HI(a) + F(a) → HF(a) + I(a) on Ru(0001) by rev-vdW-DF2 (remark: not checked against measurements) -> reaction energy (each species adsorbed separately) -1.63 eV
AlH2(CH3O)_ads → AlH(CH3O)_ads + H_ads on aluminum-terminated Al3Ta(110) by r2SCAN+rVV10//rev-vdW-DF2 (remark: the same calculation in rev-vdW-DF2 missed its lab check; the top lies below the separated reactants or products) -> activation barrier from the adsorbed reactant 0.53 eV, energy of the transition state relative to the gas-phase reactant -2.24 eV
alpha-quartz silicon dioxide, Mg_Si–Sn_Si complex, μ_tot(q = -1) = 1 μB, μ_tot(q = -2) = 0 μB, q = -2 in a metastable atomic configuration by HISS -> mass-weighted displacement ΔQ between the charge states (-1/-2) 9.38 amu^½ Å, largest displacement of an atom between the charge states (-1/-2) 0.59 Å
InMe3 adsorbed on amorphous HfO2 with 6.7 F per nm², adsorbed as the whole molecule, 0.84 per square nanometre by rev-vdW-DF2//r2SCAN+rVV10 (remark: not checked against measurements; one small patch, and a learned potential made the glass; the surface is metastable, as it has a lower form) -> adsorption energy (negative if bound) -0.95 eV
the aqueous cleavage of the Si-Sn bond of Si(OH)3-SnH3 (a cluster model of SiGeSn) by HF2⁻, 3 further explicit waters, etchant at 1 mol/L, associative path by ωB97M-V/SMD//B3LYP-D4 (remark: this method missed its lab check) -> electronic energy of the product complex relative to the separated reactants -155.6 kJ/mol
amorphous InGaZnO4, Zn atom (bonded to 6 O; 3.92 Å from the defect) at an O vacancy holding two H (charge 0; as two H on metals; the missing O was bonded to 3 In and 1 Ga; nearest metals Ga at 1.7 Å, In at 2.1 Å, In at 2.3 Å, In at 2.6 Å and Zn at 3.4 Å) by r2SCAN meta-GGA (remark: such values missed their lab check; a learned potential made the glass) -> quadrupole coupling C_Q of ⁶⁷Zn 17.2 MHz, field-gradient asymmetry η 0.33
bare (0001) face of alpha-phase Al2O3, reaction Al* + Ga(CH3)3(g) → [1 Ga in Al's place]* + Al(CH3)3(g) at a top Al atom (originally bonded to 3 O), surface unit cell of 1.37 nm² by rev-vdW-DF2//r2SCAN+rVV10 (remark: not checked against measurements) -> reaction energy of the conversion 2.25 eV
CHCC(O)CHCCC* dissociation into CHCC(O)CHC* and C2* on Ir(211) by rev-vdW-DF2 (remark: this method missed its lab check) -> activation barrier from the adsorbed reactant 1.14 eV
180-degree domain wall lying in (100) in ferroelectric Pca21 Hf0.75Zr0.25O2, with the tetragonal pattern reversed and the polar layers in register, cations ordered with one Zr in each 12-atom cell by r2SCAN+rVV10 (remark: not checked against measurements) -> wall energy 250.6 mJ/m², barrier for the whole wall to move one step (with oxygen crossing the cation plane) 50.6 mJ/m², field that removes the barrier for the whole wall to move at 0 K (with oxygen crossing the cation plane) 2.9 MV/cm, change in polarization across the wall (with oxygen crossing the cation plane) 135.1 μC/cm², expansion across the wall -5 pm
H-covered Si(111), reaction SiCl4(g) + H* → SiCl3* + HCl(g) (exchange with a surface group; the two bonds swap partners) at a surface Si atom, 1.15 nm² cell by transition-state theory on HSE06-D3(BJ)//r2SCAN+rVV10 with a ωB97M-V cluster correction (remark: not checked against measurements) -> log10 of the rate of crossing the barrier in s⁻¹ (from the gas at 1 Torr, per free site, 400 °C) -16.8, log10 of the rate of crossing the barrier in s⁻¹ (from the gas at 1 Torr, per free site, 600 °C) -12.3, log10 of the rate of crossing the barrier in s⁻¹ (from the gas at 1 Torr, per free site, 800 °C) -9.4, log10 of the rate of crossing the barrier in s⁻¹ (from the gas at 1 Torr, per free site, 1000 °C) -7.4, log10 of the rate constant of crossing the barrier in s⁻¹ (from the adsorbed state, 400 °C) -8.6, log10 of the rate constant of crossing the barrier in s⁻¹ (from the adsorbed state, 600 °C) -3.7
Σ5 (310)[001] symmetric tilt grain boundary in bcc Mo by RPBE (remark: not checked against measurements) -> work of separation 4.23 J/m²
am-Ga2O3, O atom (bonded to 4 Ga; 2.77 Å from the defect) at interstitial H (charge -1; as a hydroxyl; nearest metals Ga at 2.5 Å, Ga at 2.5 Å, Ga at 2.6 Å, Ga at 2.7 Å and Ga at 2.7 Å) by r2SCAN meta-GGA (remark: not checked against measurements; a learned potential made the glass; metals trap two of the electrons, and in HSE06 such forms are almost never as stable as charge +1; includes a lasting rearrangement of the glass; without the cell's charged background, about 0.2 eV higher per unit of positive charge; with the core hole its sign may differ) -> initial-state O 1s binding-energy shift (relative to its element's mean in the defect-free film) -0.06 eV, initial-state O 1s binding-energy shift (relative to the same atom without the defect) -0.10 eV
N3 Nb4 (I4/mmm, no. 139), Co diffusion via vacancies, substitutional on the Nb site, paired with V_Nb by RPBE on r2SCAN geometries (remark: the same calculation in r2SCAN missed its lab check; a lower path may be missing) -> activation energy of diffusion at a fixed vacancy concentration 2.86 eV
rutile titania, point defect Y_Ti, charge state -1 by r2SCAN meta-GGA -> Bader charge of O (mean over 2 atoms 2.1 Å from the defect's centre) -1.19 e, Bader charge of O (mean over 4 atoms 2.2 Å from the defect's centre) -1.19 e, Bader charge of Ti (mean over 2 atoms 3.0 Å from the defect's centre) 2.32 e, Bader charge of O (mean over 4 atoms 3.4 Å from the defect's centre) -1.19 e, Bader charge of Ti (mean over 3 atoms 3.6 Å from the defect's centre) 2.33 e
Σ33 (118) symmetric [1-10] tilt grain boundary in fcc copper by r2SCAN meta-GGA (remark: a lower structure may exist; may depend on the cell's size) -> radius of the largest interstitial hole, to the nearest nucleus 1.91 Å